Simulation summary

compound & symmetry & method & result \\
\hline
monoclinic CrNiRu & No. 11 & r2SCAN & average volume per atom 12 Å^3/atom \\
hexagonal Hf4ZnGaC2 & No. 187 & r2SCAN & 5d-projected local density of states at the Fermi level per eV per hafnium atom 0.55; 3d-projected local density of states at the Fermi level per eV per zinc atom 0.015; 4s-projected local density of states at the Fermi level per eV per gallium atom 0.021; 4p-projected local density of states at the Fermi level per eV per gallium atom 0.19; 2p-projected local density of states at the Fermi level per eV per carbon atom 0.076 \\
monoclinic Ca2In3PaTe6 & No. 12 & r2SCAN+rVV10 & average volume per atom 34 Å^3/atom \\
monoclinic Bi2CuMnO6 & No. 12 & r2SCAN+U & distance between the nearest manganese and oxygen atoms 1.88 Å; distance between the nearest copper and oxygen atoms 1.96 Å; distance between the nearest bismuth and oxygen atoms 2.26 Å \\
monoclinic K3Rh2IrSe6 & No. 12 & r2SCAN & Rh-site Vzz 2.26 ×10²¹ V/m²; η of the EFG at Rh 0.00 \\
hexagonal Nb2Cr3Si & No. 194 & r2SCAN & formation energy per atom -0.2 eV/atom \\
Cu2HgGeTeS3 & Cm & r2SCAN & C46 -1.1 GPa \\
K3Ir2H9 & P63/mmc & r2SCAN shifted to the HSE06 gap & E_onset (direct absorption, α = 1/μm) 3.60 eV; calculated absorption edge offset above Eg 0.09 eV; E_onset (direct absorption, α = 10/μm) 5.51 eV; α at 589 nm (direct transitions only) 0.00 per μm; maximum theoretical PV efficiency for a 0.5-micrometer-thick absorber (direct absorption only) 0.9 % \\